{"compound": "tetragonal intermetallic VNi₂", "space_group": "I4/mmm, tetragonal", "method": "DFT (PBEsol)", "remark": "doubtful: it includes the strain energy of another functional's geometry", "formation energy from the elements [eV/atom]": -0.2}
{"compound": "hexagonal intermetallic SnBi₅", "space_group": "P-62m, hexagonal", "method": "MACE-MPA-0 (machine-learned potential)", "formation energy from the elements [eV/atom]": 0.1}
{"compound": "orthorhombic ordered Sn₀.₅Si₀.₅O₂", "space_group": "C222₁, orthorhombic", "method": "DFT (PBE)", "formation energy from the elements [eV/atom]": -2.0}
{"compound": "cubic sodium strontium indium phosphide (NaSrIn₃P₄)", "space_group": "P-43m, cubic", "method": "r2SCAN meta-GGA", "formation energy from the elements [eV/atom]": -0.4}